gaseous CS2, name: carbon disulfide
functional: CCSD(T)//ωB97X-D3(BJ)
vertical ionization energy: 10.07 eV
adiabatic ionisation potential (AIP): 10.04 eV

gaseous BaI2, name: barium diiodide
functional: PBE0-D3(BJ)//ωB97X-D3(BJ)
remark: not checked against measurements
vertical ionization energy: 8.30 eV
adiabatic ionization potential with rearrangement of the cation: 7.71 eV
EA_adiab: 1.20 eV

gaseous InI3, name: indium triiodide
functional: PBE0-D3(BJ)//ωB97X-D3(BJ)
remark: not checked against measurements
vertical ionization energy: 9.24 eV
adiabatic ionisation potential (AIP): 9.08 eV
EA_adiab: 2.46 eV

gaseous SiH3O, name: siloxy radical
functional: r2SCAN-D4//ωB97X-D3(BJ)
remark: not checked against measurements
vertical ionization energy: 11.02 eV
adiabatic ionization potential with rearrangement of the cation: 6.39 eV
E(neutral) − E(anion) with both at the neutral equilibrium geometry: 2.58 eV
vertical photodetachment energy of the anion: 3.40 eV

gaseous BF2(OH2), name: aquadifluoroboron
functional: CCSD(T)//ωB97X-D3(BJ)
remark: not checked against measurements
vertical ionization energy: 8.11 eV
adiabatic ionisation potential (AIP): 5.70 eV
adiabatic electron affinity EA_ad (anion fragments into a weakly bound complex): 1.59 eV
anion vertical detachment energy (anion consists of loosely bound fragments): 2.36 eV

gaseous ZrCl2, name: zirconium dichloride
functional: r2SCAN-D4//ωB97X-D3(BJ)
remark: not a one-electron transition, so may not be a spectrum's first strong band
vertical ionization energy: 7.58 eV

gaseous AlMe(OEt), name: ethoxo(methyl)aluminium
functional: r2SCAN-D4//ωB97X-D3(BJ)
remark: not checked against measurements
vertical ionization energy: 7.31 eV
adiabatic ionisation potential (AIP): 6.45 eV
E(neutral) − E(anion) with both at the neutral equilibrium geometry: 0.65 eV
EA_adiab: 0.95 eV
vertical photodetachment energy of the anion: 1.20 eV

gaseous WF3Cl2, name: dichlorotrifluorotungsten
functional: CCSD(T)//ωB97X-D3(BJ)
remark: not checked against measurements
vertical ionization energy: 9.17 eV
adiabatic ionisation potential (AIP): 8.79 eV
E(neutral) − E(anion) with both at the neutral equilibrium geometry: 2.29 eV
EA_adiab: 3.04 eV
vertical photodetachment energy of the anion: 3.50 eV